Calculated properties

[DFT (r2SCAN)] Fe7Ga5Al19 (space group R3), (11-20) surface, no spin (remark: may be polar): γ_surf = 1.7 J/m2